Computed values

DFT (PBEsol) predicts that an adsorbed Ag monomer on compressively strained W(110) (3%, biaxial) (remark: not checked against measurements) has a lowest hopping diffusion barrier of 0.207 eV.
r2SCAN+rVV10 predicts that an adsorbed Ta monomer on compressively strained Mo(110) (1.5%, biaxial) (remark: not checked against measurements) has a lowest hopping diffusion barrier of 0.523 eV.
DFT (PBEsol) gives a single V adatom on Rh(110) (remark: the same calculation in r2SCAN+rVV10 missed its lab check on barriers; the adatom is metastable, as it's lower once it enters or rearranges the surface; functionals disagree on its spin) a lowest hopping diffusion barrier of 0.145 eV and a second-lowest directional hopping barrier for surface diffusion of 1.390 eV.
DFT (PBEsol) gives an adsorbed Ta monomer on compressively strained Cu(100) (1.5%, biaxial) (remark: not checked against measurements; functionals disagree on its spin) a lowest hopping diffusion barrier of 0.798 eV and an Ea for exchange with a surface atom of 0.762 eV.
RPBE predicts that a single Ni adatom on the Ag(100) surface (remark: the same calculation in r2SCAN+rVV10 missed its lab check on barriers) has a lowest hopping diffusion barrier of 0.757 eV and an Ea for exchange with a surface atom of 0.317 eV.
r2SCAN+rVV10 gives a single Co adatom on one layer of pseudomorphic Ru on Pt(111) (remark: not checked against measurements; the slab's magnetism may be an artefact; the added element's arrangement is assumed) a lowest hopping diffusion barrier of 0.123 eV.
DFT (PBEsol) predicts that a single Cr adatom on Si(100)-(2×1), with one Cl on each dimer atom (remark: the same calculation in r2SCAN+rVV10 missed its lab check on barriers; the adatom is metastable, as it's lower once it enters or rearranges the surface) has a lowest hopping diffusion barrier of 0.126 eV.
DFT (PBEsol) gives an isolated P adatom on the bare InAs(110) surface (remark: the same calculation in r2SCAN+rVV10 missed its lab check on barriers; the adatom is metastable, as it's lower once it enters or rearranges the surface; it may sink or react before it hops; probably depends on the cell's size) a lowest hopping diffusion barrier of 0.516 eV.
rev-vdW-DF2 predicts that a single bismuth atom supported on bare α-Al2O3(0001) (remark: the same calculation in r2SCAN+rVV10 missed its lab check on barriers) has a lowest hopping diffusion barrier of 0.380 eV.
r2SCAN+rVV10 predicts that a single Co adatom on Fe(100) (remark: this method missed its lab check on barriers) has a lowest hopping diffusion barrier of 1.110 eV and an Ea for exchange with a surface atom of 1.152 eV.
r2SCAN+rVV10 gives a single W adatom on two layers of pseudomorphic Pt on Ir(111) (remark: not checked against measurements; the added element's arrangement is assumed) a lowest hopping diffusion barrier of 0.169 eV and an Ea for exchange with a surface atom of 0.724 eV.
DFT (PBEsol) predicts that a lone Zn adatom on bare wurtzite ZnO(10-10) (remark: the same calculation in r2SCAN+rVV10 missed its lab check on barriers) has a lowest hopping diffusion barrier of 0.303 eV and a second-lowest directional hopping barrier for surface diffusion of 0.485 eV.
RPBE predicts that a single Pt adatom on Ti(0001) under 3% of biaxial tension (remark: not checked against measurements) has a lowest hopping diffusion barrier of 0.233 eV.
RPBE gives an individual Ti adatom on Al(111) at +3% (tensile) in-plane biaxial strain (remark: not checked against measurements) a lowest hopping diffusion barrier of 0.218 eV and an Ea for exchange with a surface atom of 0.214 eV.
DFT (PBEsol) predicts that one Au adatom on monolayer WSe2 stretched biaxially by 3% (remark: the same calculation in r2SCAN+rVV10 missed its lab check on barriers) has a lowest hopping diffusion barrier of 0.103 eV.
DFT (PBEsol) predicts that a homoepitaxial Au adatom on Au(111) under 3% biaxial tensile strain (remark: not checked against measurements) has a lowest hopping diffusion barrier of 0.177 eV.